DFT results

| crystal | symmetry | theory | bulk modulus [GPa] |
|---|---|---|---|
| rhombohedral Ti3NiCu2S8 | R-3m | DFT-r2SCAN | 97 |